NaLiCdO2 in #12, +2.25% biaxial strain in (001), no Poisson relaxation
functional: r2SCAN+D3(BJ)
energy relative to the unstrained cell: 7.160 meV/atom
mean in-plane stress, positive in tension: 3.891 GPa

SnSi7 in #38, under uniaxial strain of +1.5% in the [001] direction
functional: PBEsol
energy relative to the unstrained cell: 1.555 meV/atom
uniaxial stress, positive in tension: 1.517 GPa